Computed values

At the HSE06 on r2SCAN geometries level, an O atom (bonded to 2 Ga and 1 Zn; 3.02 Å from the defect) at an O vacancy holding two H (charge +2; as one H on metal and a hydroxyl; the missing O was bonded to 2 In and 1 Ga; nearest metals Ga at 1.7 Å, In at 2.0 Å, In at 2.4 Å, Ga at 3.3 Å and Zn at 3.8 Å) in amorphous InGaZnO4 of low density (4.75 g/cm³) (remark: such values missed their lab check; a learned potential made the glass) shows an oxygen-17 quadrupolar coupling C_Q of 5.85 MHz.